Simulation summary

With DFT-HSE06, we obtain for As₃Mg₂PSn₂ [#5] a theoretical lowest direct bandgap of 1.49 eV.
With r2SCANh, we obtain for Ag₇CuGe₄S₈Se₄ [#1] a theoretical band gap Eg of 1.41 eV.
Calculations on S₂Se₂VW(11-28) surface [#187] with RPBE yield a RPBE adsorption energy of H of -0.65 eV.
With DFT-r2SCAN, we obtain for Sr2PtAs2 [Cmc21] an E_form of -1.18 eV/atom.
Calculations on BiO₇Ru₂Y(101) surface [#74] (slab: large) with RPBE (remark: relaxed again into space group I2_12_12_1) yield a RPBE adsorption energy of H of -1.184 eV.
Calculations on Al₂Co₅Mn(113) surface [#123] with DFT-r2SCAN yield a surface energy γ of 2.52 J/m².
With r2SCAN+rVV10, we obtain for AlAs₈Ga₇ [#216] an E_form of -0.46 eV/atom.
Calculations on miassite (Rh₁₇S₁₅) with DFT-r2SCAN yield a G of 78 GPa and a Young's modulus of 202 GPa.